Formula & Symmetry & Case & Method & Remark & Result & expt. \\
\hline
MgCd3O4 & Pm-3m & - & DFT (PBEsol) & doubtful: the cell and its end members may not have kept one structure & energy relative to the composition-weighted average of MgO and CdO in their Fm$\bar{3}$m forms 87.77 meV/atom & - \\
In$_{4}$ICl$_{3}$ & - & freestanding sheet & vdW-DF-cx & doubtful & CBM depth below vacuum 2.85 eV & - \\
orthorhombic tridymite (silicon dioxide) & C222$_{1}$ & - & HSE06@PBE & - & calculated bandgap 7.26 eV & SiO2 (α-quartz, P3121): band gap = 8.9 eV \\
Cu$_{3}$AlIn$_{2}$O$_{6}$ & C2/m & - & MACE-MPA-0 (machine-learned potential) & - & V/N 12.9 Å³ per atom & - \\
GeSiO$_{4}$ (001) surface & P2$_{1}$ & 21.4 Å thick & DFT (PBE) & - & E$_{surf}$ 1.46 J/m^2 & - \\
PdSeS & Pca2$_{1}$ & V$_{S}$ (q = 0), supercell of 24 atoms & rev-vdW-DF2 & doubtful & DOS within ~0.4 eV of E$_{F}$ 0.297 states/eV per atom & - \\
Sn$_{2}$ZrPtS$_{8}$ & - & freestanding sheet & RPBE & - & ionisation energy 6.40 eV & - \\
Ti$_{2}$Mo$_{2}$CN & I$\bar{4}$m2 & - & vdW-DF-C09 & - & DOS within ~0.2 eV of E$_{F}$ 0.794 states/eV per atom & - \\
InTe & Fm-3m & - & PET-OMAD-S (machine-learned potential) & - & E$_{form}$ -0.30 eV per atom & InTe (I4/mcm): formation enthalpy = -17.2 kcal/mol (298 K) \\
Mn3Co & Pm-3m & - & DFT (PBEsol) & doubtful & polycrystalline longitudinal elastic wave velocity v$_{l}$ 7.555 km/s; polycrystalline transverse sound velocity 4.157 km/s; Debye temperature Θ$_{D}$ from the average sound velocity 636.5 K & - \\
Al$_{3}$BiAsSb & P3m1 & Zn$_{Al}$ (next to 1 As and 3 Sb), 1 out of 12 & DFT-LDA & - & substitutional energy 0.63 eV & - \\
WMoGe$_{2}$Si$_{2}$ & Cmmm & - & DFT (PBE) & - & DOS within ~0.4 eV of E$_{F}$ 0.204 states/eV per atom & - \\
Nb$_{3}$Rh & Pm$\bar{3}$n & V$_{Rh}$ (q = 0), supercell of 32 atoms & DFT (PBE) & - & mean radial shift ⟨Δr⟩ of the defect's first neighbours (negative if inward) -0.005 Å; maximum atomic displacement in the host lattice 0.016 Å & - \\
Nb$_{2}$RhGa (110) surface & Pmmm & 6.9 Å thick & MACE-MPA-0 (machine-learned potential) & - & E$_{surf}$ 1.76 J/m^2 & - \\
Si$_{2}$Se$_{3}$S & P1 & - & PET-MAD-S 1.6+D3(BJ) (machine-learned potential) & - & E$_{form}$ -0.58 eV per atom & - \\
CdBiO$_{2}$Cl & - & V$_{Cd}$ (q = 0) in a sheet, 20-site supercell, all Δμ = 0 relative to the elemental phases & PBEsol+D3 & doubtful: it includes the strain energy of another functional's geometry & formation energy E$_{f}$ 3.93 eV & - \\
Cs5RbAu2Ge8 & Pm & - & HSE06@PBE & - & calculated bandgap 1.30 eV & - \\
TiNb$_{2}$CN$_{2}$ & Imm2 & - & PET-MAD-S 1.6 (machine-learned potential) & - & Hill-averaged shear modulus G$_{H}$ 137.2 GPa; Young's modulus (Voigt–Reuss–Hill average) 352.7 GPa; Poisson's ratio (Voigt–Reuss–Hill average) 0.286; polycrystalline longitudinal elastic wave velocity v$_{l}$ 8.010 km/s; polycrystalline transverse sound velocity 4.387 km/s; Debye temperature Θ$_{D}$ from the average sound velocity 662.4 K & - \\
PtPdGe$_{2}$ (100) surface & Pmn2$_{1}$ & 5.5 Å thick & DFT (PBEsol) & - & DOS within ~0.2 eV of E$_{F}$ 0.512 states/eV per atom & - \\
phenacite-type germanium(IV) nitride (0001) surface & - & 7.7 Å thick & DFT-LDA & - & ionisation energy 6.17 eV & - \\
Pd2GeSi & Pmn21 & (100) surface, 5.2 Å film & DFT (PBEsol) & - & DOS within ~0.2 eV of E$_{F}$ 0.365 states/eV per atom & - \\
iridium dioxide (IrO$_{2}$) & - & slab cut parallel to the (100) plane, ≈11 Å thick, O → Se substitution at the outermost O sites & DFT (PBE) & - & calculated bandgap 0.00 eV & - \\
CoCu3Al2 & R-3m & (11-20) surface, 3.9 Å film & DFT (PBE) & doubtful & spin polarisation near the Fermi level -44.45 % & - \\
TaNbN2 & P-6m2 & - & DFT (PBE) & - & DOS within ~0.2 eV of E$_{F}$ 0.074 states/eV per atom & - \\